Computed values

crystal & symmetry & case & functional & remark & result \\
\hline
WSi & - & (101) film, about 11 Å thick, with Al for the outermost Si & hybrid DFT (HSE06) & - & workfunction 4.67 eV \\
HfPtS₃Se & - & P_Se defect in a sheet, 25% P doping & DFT (r2SCAN) & - & total magnetization of the cell 1 μ_B; largest on-site spin moment 0.411 μ_B \\
Nb₂Zn₃Ga & R3̄m & Hf_Nb defect, sublattice concentration 1/8 & rVV10 & - & substitution energy E_sub -0.19 eV \\
CaYRhGa & Amm2 & - & hybrid DFT (HSE06) & - & mean density of states in a window of roughly ±0.4 eV centred on EF 0.572 states/eV per atom \\
HoNiGe₂ & Cmcm & - & PET-OMat-S (machine-learned potential) & - & cell volume per atom 17.7 Å³/atom \\
LiBeAs & P63mc & (11-20) surface, 7.7 Å film & DFT (PBEsol) & - & ionization potential 3.99 eV \\
Fe₄Pt₃Cu₂ & C2/m & - & DFT (r2SCAN) & - & mean density of states in a window of roughly ±0.4 eV centred on EF 0.605 states/eV per atom; spin polarisation near the Fermi level -52.84 %; largest on-site spin moment 3.101 μ_B \\
Hf₅TiC₆ & P3̄m1 & neutral Bᵢ defect, 36 atoms per supercell, pure elements as reference & DFT (r2SCAN) & - & ΔEf 1.44 eV \\
Rb2PdO2 & Cmc21 & - & DD-RSH-CAM & - & calculated largest Eg near the Fermi energy 4.969 eV; calculated gap between the highest occupied and lowest unoccupied levels 4.969 eV \\
Y₃RhGa₃Si₂ & P6̄2m & - & DFT (r2SCAN) & - & ΔEf -0.87 eV/atom \\
Cd2Zn5S6Te & R3m & neutral H interstitial, 42-atom cell & DFT (PBEsol) & - & calculated gap between the highest occupied and lowest unoccupied levels 0.000 eV \\
Rh₇Co₂ (0001) & P3̄1m & film 12.8 angstroms in thickness & DFT (r2SCAN) & not the ground state & workfunction 5.02 eV \\